We ran optB88-vdW on orthorhombic GaAl$_{2}$P$_{3}$ in Imm2, orthorhombic and found that its calculated smallest direct gap is 2.098 eV. We ran DFT-LDA on rhombohedral AlBAs$_{2}$ in R3m, rhombohedral and found that its calculated smallest direct gap is 0.733 eV. We ran GGA-PBEsol on rhombohedral BiScO$_{3}$ (bismuth scandate) in R3c, rhombohedral and found that its calculated smallest direct gap is 3.128 eV. When tetragonal SrAl$_{2}$TiO$_{6}$ in P4/mmm, tetragonal (fixed SrAl$_{2}$PbO$_{6}$ cell) is calculated with r²SCAN, the calculated smallest direct gap is 0.865 eV. We ran optB86b-vdW on SnGe2O6 in C222 and found that its calculated smallest direct gap is 2.585 eV. When inverse spinel magnesium indium oxide in Imma, orthorhombic is calculated with DFT-LDA, the calculated smallest direct gap is 1.350 eV. When YSc2N3 in P-3m1 is calculated with SCAN, the calculated smallest direct gap is 1.152 eV. We ran GGA-PBEsol on cubic ZrSn$_{5}$N$_{8}$ in F$\bar{4}$3m, cubic and found that its calculated smallest direct gap is 0.748 eV.